Formula	Method	B-F bond length in the transition state (breaking bond) [Å]	Magnitude of the imaginary vibrational wavenumber at the saddle point, slab kept rigid [cm-1]	net charge on the adsorbate at the saddle point (Bader partitioning) [e]	ZPVE correction to the forward barrier height [eV]
BHF* dissociation to BH* + F* at the (211) surface of iridium	rev-vdW-DF2	2.09	276	-0.15	-0.02